Simulation summary

When RuO(C2H4)F3* → RuOF3* + C2H4* on Ru(0001) is calculated with RPBE//rev-vdW-DF2 (remark: this method puts whole depositions too far uphill), the energy of reaction with all species adsorbed separately is -0.61 eV.
When the reaction OH* + HCOOH → O2CH* + H2O on amorphous HfO2 with 6.7 OH per nm² (1.19 nm² cell) is calculated with r²SCAN+rVV10 (remark: not checked against measurements; one patch of a glass that a learned potential made), the ΔE, separated reactants → adsorbed products is -1.61 eV, the energy of the separated products relative to the separated reactants is -0.44 eV and the product desorption energy is 1.18 eV.
We ran HSE06-D3(BJ)//r²SCAN+rVV10 on the reaction O-H* + MoCl5 → O-MoCl4* + HCl on amorphous Al2O3 with 7.2 OH per 100 Å² of surface (1.11 nm² cell) (remark: not checked against measurements; one patch of a glass that a learned potential made; other bonds change too; the slab has a lower form) and found that its ΔE, separated reactants → adsorbed products is -2.40 eV, its energy of the separated products relative to the separated reactants is -1.88 eV and its product desorption energy is 0.52 eV.
When SiBrCl3_ad → SiCl3_ad + Br_ad on TiSi2(021) (C49 phase, Si termination, axes b > c > a) is calculated with rev-vdW-DF2 (remark: not checked against measurements), the energy of reaction with all species adsorbed separately is -1.34 eV.
We ran rev-vdW-DF2 on the reaction Cu(P(CH3)3)(acac)* + H* → Cu(P(CH3)3)* + Hacac* on Al-terminated θ-CuAl2(001) (Hacac: acetylacetone (enol), acac: acetylacetonate) (remark: this method puts whole depositions too far uphill; a bond is so stretched that an adsorbate may be little more than its pieces) and found that its energy of reaction with all species adsorbed separately is 0.15 eV.
We ran optB88-vdW//rev-vdW-DF2 on the reaction NH3* + F* → NH2* + HF* on the Mo(110) surface (remark: not checked against measurements) and found that its energy of reaction with all species adsorbed separately is 0.91 eV.
We ran RPBE//rev-vdW-DF2 on the surface reaction TiNBr(ads) → TiN(ads) + Br(ads) on TiN(100) with mixed N/Ti termination (remark: this method puts whole depositions too far uphill) and found that its energy of reaction with all species adsorbed separately is 1.04 eV.
When the reaction [C6H6N]* + Ru(tmm)(CO)3 → [C6H6N]Ru(tmm)(CO)2* + CO (Ru(tmm)(CO)3 = tricarbonyl(trimethylenemethane)ruthenium) at a full inhibitor layer of aniline (bound by aniline + OH* → C6H6N* + H2O; 2.7 per nm²) on amorphous TiO2 with 4.1 OH per 100 Å² of surface (1.46 nm² cell) is calculated with r²SCAN+rVV10 (remark: not checked against measurements; one patch of a glass that a learned potential made), the ΔE, separated reactants → adsorbed products is -0.08 eV.
We ran rev-vdW-DF2 on the reaction Si2H6* → SiH3SiH2* + H* on Si-terminated tetragonal MoSi2(112) precovered with 4.0 N(CH3)2 per nm² (1.24 nm² cell) (remark: not checked against measurements) and found that its energy of reaction with all species adsorbed separately is -0.42 eV.
We ran r²SCAN+rVV10//rev-vdW-DF2 on the HBr(a) → Br(a) + H(a) dissociation step on the W(110) facet (remark: not checked against measurements) and found that its energy of reaction with all species adsorbed separately is -2.79 eV.
When the reaction [C2H3O2]* + Ru(C6H6)(chd) → [C2H3O2]Ru(C6H6)* + chd (Ru(C6H6)(chd) = (benzene)(1,3-cyclohexadiene)ruthenium) at a full inhibitor layer of acetic acid (bound by AcOH + OH* → C2H3O2* + H2O; 3.4 per nm²) on amorphous SiO2 with 4.1 OH per 100 Å² of surface (1.45 nm² cell) is calculated with r²SCAN+rVV10 (remark: not checked against measurements; one patch of a glass that a learned potential made; the slab has a lower form), the energy of the separated products relative to the separated reactants is 2.66 eV.
When the reaction [C5H8O2]H* + RuO4 → [C5H8O2]ORuO2(OH)* at a full inhibitor layer of pivalic acid (bound by tBuCOOH + NH2* → C5H9O2* + NH3; 3.4 per nm²) on amorphous Si3N4 with surface densities of 4.3 NH2 and 4.3 NH per nm² (1.16 nm² cell) is calculated with rev-vdW-DF2//r²SCAN+rVV10 (remark: not checked against measurements; its edge-sharing tetrahedra may be unusually reactive; one patch of a glass that a learned potential made; the slab has a lower form), the ΔE, separated reactants → adsorbed products is -0.70 eV.